Simulation summary

Within LDA, C (Fd-3m, No. 227) (+2.4% uniaxial strain along [111]) is found to have a strain energy of 10.39 meV per atom and a uniaxial normal stress (compression negative) of 28.07 GPa.